r2SCAN+rVV10 gives the (112̄0) surface plane of Pb₂TaRuO₆ (No. 148) (11.3 Å thick layer) a net magnetic moment of 0.10 μB per atom.

HSEsol predicts that RbCrSe₂ (No. 164) has a net magnetic moment of 0.75 μB per atom.

r2SCAN meta-GGA gives Ni₈Te (No. 139) a net magnetic moment of 0.42 μB per atom.

DFT (PBEsol) predicts that Fe₁₃Co₃ (No. 123) has a net magnetic moment of 2.24 μB per atom.

r2SCAN meta-GGA gives EuZn₂ (No. 74) a net magnetic moment of 2.42 μB per atom.

r2SCAN meta-GGA gives the (110) surface plane of MnRu₅Al₄ (No. 123) (4.2 Å thick layer) (remark: doubtful) a net magnetic moment of 0.47 μB per atom.

r2SCAN meta-GGA predicts that CrFePd2Pt4 (P4/mmm) has a net magnetic moment of 1.01 μB per atom.

HSE06 hybrid DFT gives the (100) surface plane of H₂MnOCl₂ (No. 62) (4.4 Å thick layer) a net magnetic moment of 0.83 μB per atom.

HSE06 hybrid DFT predicts that Mn3B4 (C2/m) has a net magnetic moment of 1.27 μB per atom.

PBEsol+SOC predicts that the (100) surface plane of NdIrSi₃ (No. 107) (4.2 Å thick layer) has a net magnetic moment of 0.69 μB per atom.

r2SCAN+rVV10 gives the (110) surface plane of Rb₂Co₂NiS₄ (No. 69) (7.3 Å thick layer) a net magnetic moment of 0.39 μB per atom.

DFT-LDA gives the (11-20) surface of Co5Cu2 (R-3m) (3.7 Å film) a net magnetic moment of 1.25 μB per atom.